## C [Fd-3m], As on C's site next to Ge on C's site
HSE06 results
net spin moment (charge 0): 1 μB